r²SCAN predicts that ScZrCu2 (P4mm) (remark: without LO-TO splitting) has a top zone-centre optical mode of 229 cm-1.